Calculated properties

LiCaAlN2 (P21/c, monoclinic), temperature: 300 K / r2SCAN meta-GGA / phonon frequency at which cumulative κ_lat reaches 50% of the total: 99 cm^-1 / phonon frequency at which cumulative κ_lat reaches 90% of the total: 231 cm^-1
Cu2NiSnO4 (P2/m, monoclinic), temperature: 600 K / r2SCAN+U / phonon frequency at which cumulative κ_lat reaches 50% of the total: 48 cm^-1 / phonon frequency at which cumulative κ_lat reaches 90% of the total: 183 cm^-1
NaGeSbO5 (C2/c), at 600 K / r2SCAN meta-GGA / phonon frequency at which cumulative κ_lat reaches 50% of the total: 64 cm^-1 / phonon frequency at which cumulative κ_lat reaches 90% of the total: 347 cm^-1
MgV2O2F6 (P1, triclinic), temperature: 300 K / r2SCAN+U / phonon frequency at which cumulative κ_lat reaches 50% of the total: 56 cm^-1 / phonon frequency at which cumulative κ_lat reaches 90% of the total: 241 cm^-1
FeIn(AsO4)2 (I-4m2, tetragonal), temperature: 600 K / r2SCAN+U / phonon frequency at which cumulative κ_lat reaches 50% of the total: 82 cm^-1 / phonon frequency at which cumulative κ_lat reaches 90% of the total: 284 cm^-1
ZnVO3 (Cmcm, orthorhombic), temperature: 300 K / r2SCAN+U / phonon frequency at which cumulative κ_lat reaches 50% of the total: 60 cm^-1 / phonon frequency at which cumulative κ_lat reaches 90% of the total: 355 cm^-1
hexaindium heptasulfide (In6S7) (P21/m, monoclinic), temperature: 300 K / r2SCAN meta-GGA / phonon frequency at which cumulative κ_lat reaches 50% of the total: 41 cm^-1 / phonon frequency at which cumulative κ_lat reaches 90% of the total: 177 cm^-1
AgInSeS (Cc), at 300 K / r2SCAN+rVV10 / phonon frequency at which cumulative κ_lat reaches 50% of the total: 33 cm^-1 / phonon frequency at which cumulative κ_lat reaches 90% of the total: 111 cm^-1
Ba2MgP2 (Ibam), at 600 K / r2SCAN+rVV10 / phonon frequency at which cumulative κ_lat reaches 50% of the total: 37 cm^-1 / phonon frequency at which cumulative κ_lat reaches 90% of the total: 167 cm^-1
ScIn(PO4)2 (I-4m2, tetragonal), temperature: 300 K / r2SCAN meta-GGA / phonon frequency at which cumulative κ_lat reaches 50% of the total: 92 cm^-1 / phonon frequency at which cumulative κ_lat reaches 90% of the total: 246 cm^-1
ζ-vanadia (C2/m, monoclinic), temperature: 600 K / r2SCAN meta-GGA / phonon frequency at which cumulative κ_lat reaches 50% of the total: 71 cm^-1 / phonon frequency at which cumulative κ_lat reaches 90% of the total: 403 cm^-1
SrCaSn2O6 (Pmn21, orthorhombic), temperature: 600 K / r2SCAN meta-GGA / phonon frequency at which cumulative κ_lat reaches 50% of the total: 68 cm^-1 / phonon frequency at which cumulative κ_lat reaches 90% of the total: 383 cm^-1
tin(IV) sulfide (SnS2) (R-3m, rhombohedral), temperature: 300 K / r2SCAN+rVV10 / phonon frequency at which cumulative κ_lat reaches 50% of the total: 65 cm^-1 / phonon frequency at which cumulative κ_lat reaches 90% of the total: 137 cm^-1
terbium sesquioxide (Tb2O3) (Ia-3, cubic), temperature: 300 K / r2SCAN meta-GGA / phonon frequency at which cumulative κ_lat reaches 50% of the total: 47 cm^-1 / phonon frequency at which cumulative κ_lat reaches 90% of the total: 112 cm^-1
La3FeAlS7 (P63, hexagonal), temperature: 300 K / r2SCAN meta-GGA / phonon frequency at which cumulative κ_lat reaches 50% of the total: 33 cm^-1 / phonon frequency at which cumulative κ_lat reaches 90% of the total: 114 cm^-1
CrSnO2 (P63/mmc), at 300 K / r2SCAN+U / phonon frequency at which cumulative κ_lat reaches 50% of the total: 117 cm^-1 / phonon frequency at which cumulative κ_lat reaches 90% of the total: 289 cm^-1
LaBN2 (P-1, triclinic), temperature: 600 K / r2SCAN meta-GGA / phonon frequency at which cumulative κ_lat reaches 50% of the total: 56 cm^-1 / phonon frequency at which cumulative κ_lat reaches 90% of the total: 227 cm^-1
SrCaZnSbAs (Cmc21, orthorhombic), temperature: 300 K / r2SCAN+rVV10 / phonon frequency at which cumulative κ_lat reaches 50% of the total: 41 cm^-1 / phonon frequency at which cumulative κ_lat reaches 90% of the total: 126 cm^-1
BiMgIrO6 (P-31c, trigonal), temperature: 300 K / r2SCAN meta-GGA / phonon frequency at which cumulative κ_lat reaches 50% of the total: 72 cm^-1 / phonon frequency at which cumulative κ_lat reaches 90% of the total: 164 cm^-1
La3MnGaSe7 (P63, hexagonal), temperature: 600 K / r2SCAN+rVV10 / phonon frequency at which cumulative κ_lat reaches 50% of the total: 29 cm^-1 / phonon frequency at which cumulative κ_lat reaches 90% of the total: 74 cm^-1
InNbTeO5(TeO3) (Pca21, orthorhombic), temperature: 600 K / r2SCAN meta-GGA / phonon frequency at which cumulative κ_lat reaches 50% of the total: 64 cm^-1 / phonon frequency at which cumulative κ_lat reaches 90% of the total: 532 cm^-1
palladium pyrophosphate (Pd2P2O7) (C2/c, monoclinic), temperature: 600 K / r2SCAN meta-GGA / phonon frequency at which cumulative κ_lat reaches 50% of the total: 49 cm^-1 / phonon frequency at which cumulative κ_lat reaches 90% of the total: 165 cm^-1
LiGdO2 (Pnma, orthorhombic), temperature: 300 K / r2SCAN meta-GGA / phonon frequency at which cumulative κ_lat reaches 50% of the total: 51 cm^-1 / phonon frequency at which cumulative κ_lat reaches 90% of the total: 151 cm^-1
actinium oxychloride (AcOCl) (P4/nmm, tetragonal), temperature: 600 K / r2SCAN meta-GGA / phonon frequency at which cumulative κ_lat reaches 50% of the total: 66 cm^-1 / phonon frequency at which cumulative κ_lat reaches 90% of the total: 340 cm^-1
YWN3 (Pm, monoclinic), temperature: 600 K / r2SCAN meta-GGA / phonon frequency at which cumulative κ_lat reaches 50% of the total: 74 cm^-1 / phonon frequency at which cumulative κ_lat reaches 90% of the total: 205 cm^-1
Ba4Sn3O10 (I4/mmm, tetragonal), temperature: 300 K / r2SCAN meta-GGA / phonon frequency at which cumulative κ_lat reaches 50% of the total: 65 cm^-1 / phonon frequency at which cumulative κ_lat reaches 90% of the total: 264 cm^-1
apatite-type barium bromophosphate, temperature: 300 K / r2SCAN meta-GGA / phonon frequency at which cumulative κ_lat reaches 50% of the total: 36 cm^-1 / phonon frequency at which cumulative κ_lat reaches 90% of the total: 98 cm^-1
Ca6Te5 (C2/m), at 600 K / r2SCAN+rVV10 / phonon frequency at which cumulative κ_lat reaches 50% of the total: 41 cm^-1 / phonon frequency at which cumulative κ_lat reaches 90% of the total: 83 cm^-1
orthorhombic dimolybdenum carbide, temperature: 600 K / r2SCAN meta-GGA / phonon frequency at which cumulative κ_lat reaches 50% of the total: 110 cm^-1 / phonon frequency at which cumulative κ_lat reaches 90% of the total: 222 cm^-1
Sr2GeSe2S2 (Ama2), at 300 K / r2SCAN+rVV10 / phonon frequency at which cumulative κ_lat reaches 50% of the total: 32 cm^-1 / phonon frequency at which cumulative κ_lat reaches 90% of the total: 99 cm^-1
α-PbO2-type germanium oxide, temperature: 600 K / r2SCAN meta-GGA / phonon frequency at which cumulative κ_lat reaches 50% of the total: 114 cm^-1 / phonon frequency at which cumulative κ_lat reaches 90% of the total: 364 cm^-1
CaSnSe3 (R-3, rhombohedral), temperature: 600 K / r2SCAN+rVV10 / phonon frequency at which cumulative κ_lat reaches 50% of the total: 36 cm^-1 / phonon frequency at which cumulative κ_lat reaches 90% of the total: 111 cm^-1